Computed values

Task: estimate the HSE06 result for Cl_O in the Ru(0001)/a-SiO2/Ru(0001) stack with 1.1 excess O per nm² (9.8 Å from the electrode's outer plane at interface 2, in the amorphous SiO2, at a site bonded to 2 Si, 10.5×10¹³ per cm²) (remark: one site in one model; the defect moves or rebonds away from this site; a lone defect's would differ; run without spin; not checked against measurements).
Answer: formation energy at the Fermi energy of the electrode, using Cl2 and O2 molecules as chemical potential references 5.39 eV

Task: estimate the HSE06 result for interstitial O in a heterostructure of amorphous HfO2 between TiN(001) electrodes (1.9 Å from the electrode's outer plane at interface 2, 8.6×10¹³ per cm²) (remark: one site in one model; the defect moves or rebonds away from this site; includes a wider rearrangement of the stack; not checked against measurements).
Answer: formation energy at the metal gate Fermi level, chemical potential from O2 molecules -4.48 eV

Q: What does HSE06 give for H_O in orthorhombic Hf0.5Zr0.5O2 between TiN(111) electrodes with 5.6 extra O per nm² (8.0 Å from the electrode's outer plane at interface 1, in the orthorhombic Hf0.5Zr0.5O2, at a site bonded to 2 Hf + 1 Zr, 6.3×10¹³ per cm²) (remark: one site in one model; the defect moves or rebonds away from this site; includes another atom's leaving its site; includes a false magnetism of the electrode; far spins add noise; not checked against measurements)?
A: The formation energy at the Fermi energy of the electrode, using H2 and O2 molecules as chemical potential references is 4.96 eV.

Q: What does LAK give for interstitial C in a stack of monoclinic ZrO2(010) between TiN(001) electrodes with 5.5 extra O per nm² (1.3 Å from the electrode's outer plane at interface 1, 9.2×10¹³ per cm²) (remark: one site in one model; not checked against measurements)?
A: The formation energy at the electrode's Fermi level (against graphite) is 3.00 eV.

Task: estimate the HSE06 result for O interstitial in a stack of monoclinic HfO2(001) between two Ti3AlC(001) electrodes (2.1 Å from the electrode's outer plane at interface 2, 7.5×10¹³ per cm²) (remark: one site in one model; includes a wider rearrangement of the stack; run without spin; not checked against measurements).
Answer: formation energy at the metal gate Fermi level, chemical potential from O2 molecules -5.31 eV

Task: estimate the LAK result for interstitial F in a stack of amorphous SiO2 between Mo(110) electrodes with 1.8 more O per nm² (5.7 Å from the electrode's outer plane at interface 1, in the amorphous SiO2, 8.9×10¹³ per cm²) (remark: one site in one model; includes a wider rearrangement of the stack; only one void was searched; not checked against measurements).
Answer: formation energy at the metal gate Fermi level, chemical potential from F2 molecules -4.42 eV

Task: estimate the LAK result for V_O in an Pt(111)/m-HfO2(010)/Pt(111) stack (2.1 Å from the electrode's outer plane at interface 1, at a site bonded to 2 Hf + 1 Pt, 9.4×10¹³ per cm²) (remark: one site in one model; run without spin; not checked against measurements).
Answer: formation energy at the metal gate Fermi level, chemical potential from O2 molecules 2.34 eV, ΔE_scav for O from this site to an interstitial position in the bulk-like part of the electrode (< 0 favourable) 3.60 eV and O transfer energy from this site to the nearer interface (negative = favourable) 0.05 eV

Task: estimate the HSE06 result for substitutional O at the N site in an amorphous HfO2 stack between TaN(001) electrodes (in the electrode's outer plane at interface 1, at a site bonded to 1 Hf + 5 Ta, 8.0×10¹³ per cm²) (remark: one site in one model; not checked against measurements).
Answer: formation energy at the Fermi energy of the electrode, using O2 and N2 molecules as chemical potential references -0.88 eV

Q: What does LAK give for an O vacancy in a stack of amorphous Al2O3 between TaN(001) electrodes with 4.8 more O per nm² (4.1 Å from the electrode's outer plane at interface 1, in the amorphous Al2O3, at a site bonded to 3 Al, 8.0×10¹³ per cm²) (remark: one site in one model; includes a wider rearrangement of the stack; not checked against measurements)?
A: The formation energy at the metal gate Fermi level, chemical potential from O2 molecules is 7.01 eV, the ΔE_scav for O from this site to an interstitial position in the bulk-like part of the electrode (< 0 favourable) is 5.55 eV and the O transfer energy from this site to the nearer interface (negative = favourable) is 4.05 eV.

Task: estimate the LAK result for oxygen vacancy in Ru(0001)/a-Al2O3/Ru(0001) stack (5.5 Å from the electrode's outer plane at interface 2, in the amorphous Al2O3, at a site bonded to 3 Al, 10.5×10¹³ per cm²) (remark: one site in one model; includes a wider rearrangement of the stack; far spins add noise; not checked against measurements).
Answer: formation energy at the metal gate Fermi level, chemical potential from O2 molecules 5.34 eV, ΔE_scav for O from this site to an interstitial position in the bulk-like part of the electrode (< 0 favourable) 6.36 eV and O transfer energy from this site to the nearer interface (negative = favourable) 2.21 eV

Task: estimate the LAK result for interstitial C in a stack of amorphous Al2O3 between Mo(110) electrodes with 6.2 more O per nm² (in the electrode's outer plane at interface 1, 8.9×10¹³ per cm²) (remark: one site in one model; not checked against measurements).
Answer: formation energy at the electrode's Fermi level (against graphite) 0.26 eV

Q: What does r2SCAN give for the N_O substitutional defect in the TaC(001)/m-HfO2(001)/TaC(001) heterostructure (9.1 Å from the electrode's outer plane at interface 1, in the monoclinic HfO2, at a site bonded to 3 Hf, 7.5×10¹³ per cm²) (remark: one site in one model; not checked against measurements)?
A: The formation energy at the Fermi energy of the electrode, using N2 and O2 molecules as chemical potential references is 2.97 eV.

Task: estimate the r2SCAN result for interstitial O in a stack of monoclinic HfO2(010) between W(110) electrodes with 5.6 more O per nm² (9.7 Å from the electrode's outer plane at interface 1, in the monoclinic HfO2, 9.4×10¹³ per cm²) (remark: one site in one model; includes a wider rearrangement of the stack; a lone defect's would differ; only one void was searched; not checked against measurements).
Answer: formation energy at the metal gate Fermi level, chemical potential from O2 molecules -1.47 eV

Task: estimate the r2SCAN result for an O vacancy in a stack of amorphous HfO2 between Ru(0001) electrodes (7.5 Å from the electrode's outer plane at interface 1, in the amorphous HfO2, at a site bonded to 3 Hf, 10.5×10¹³ per cm²) (remark: one site in one model; the defect moves or rebonds away from this site; includes a wider rearrangement of the stack; a lone defect's would differ; not checked against measurements).
Answer: formation energy at the metal gate Fermi level, chemical potential from O2 molecules 3.32 eV, ΔE_scav for O from this site to an interstitial position in the bulk-like part of the electrode (< 0 favourable) 4.23 eV and O transfer energy from this site to the nearer interface (negative = favourable) -0.33 eV

Task: estimate the r2SCAN result for oxygen vacancy in W(110)/a-Al2O3/W(110) stack (5.8 Å from the electrode's outer plane at interface 1, in the amorphous Al2O3, at a site bonded to 4 Al, 8.8×10¹³ per cm²) (remark: one site in one model; not checked against measurements).
Answer: formation energy at the metal gate Fermi level, chemical potential from O2 molecules 6.80 eV and ΔE_scav for O from this site to an interstitial position in the bulk-like part of the electrode (< 0 favourable) 7.11 eV

Task: estimate the LAK result for H interstitial in an amorphous Al2O3 stack sandwiched between TiN(001) electrodes, with 5.2 more O atoms per nm² (8.4 Å from the electrode's outer plane at interface 1, in the amorphous Al2O3, 8.6×10¹³ per cm²) (remark: one site in one model; a lone defect's would differ; only one void was searched; not checked against measurements).
Answer: formation energy at the metal gate Fermi level, chemical potential from H2 molecules -0.08 eV

Q: What does PBEsol give for interstitial F in a stack of amorphous HfO2 and amorphous SiO2 between TiN(001) electrodes with 1.7 more O per nm² (1.8 Å from the electrode's outer plane at interface 1 (with the amorphous HfO2), 8.6×10¹³ per cm²) (remark: one site in one model; includes a wider rearrangement of the stack; not checked against measurements)?
A: The formation energy at the metal gate Fermi level, chemical potential from F2 molecules is -3.08 eV.

Task: estimate the LAK result for Cl_O in the W(110)/a-SiO2/W(110) stack with 1.8 excess O per nm² (2.2 Å from the electrode's outer plane at interface 1, at a site bonded to 1 Si + 2 W, 8.8×10¹³ per cm²) (remark: one site in one model; the defect moves or rebonds away from this site; not checked against measurements).
Answer: formation energy at the Fermi energy of the electrode, using Cl2 and O2 molecules as chemical potential references 1.63 eV